Calculations on P on O's site in InGaZnO4 in P2/m (Ga and Zn ordered in rows, charge 0, spin 1/2, on the O site with 2 Ga and 2 Zn at a mean 2.03 Å, about Cs symmetry, nucleus: O with 1 Ga at 1.84 Å and 2 Zn at 1.95 to 1.98 Å, 2.87 Å from the atom with the most spin, mean of 2 alike) with HSE (remark: this charge is never the stable one) yield a principal ¹⁷O hyperfine value (smallest in size) of -36.5 MHz, a principal ¹⁷O hyperfine value (middle in size) of -36.7 MHz, a principal ¹⁷O hyperfine value (largest in size) of -73.3 MHz and a core-polarization part of the isotropic ¹⁷O hyperfine coupling of 9.64 MHz. Calculations on the point defect B_{Si} in alpha-quartz SiO2 (charge +1, spin 1, about C2 symmetry, nucleus: O with 2 Si at 1.59 to 1.63 Å, 2.61 Å from the atom with the most spin, mean of 2 alike) with HSE (remark: a lower, rearranged state exists; HSE06, which gave the structure, may spread the hole too far) yield a principal ¹⁷O hyperfine value (smallest in size) of 2.19 MHz, a principal ¹⁷O hyperfine value (middle in size) of 2.25 MHz, a principal ¹⁷O hyperfine value (largest in size) of -11.5 MHz and a core-polarization part of the isotropic ¹⁷O hyperfine coupling of 3.73 MHz.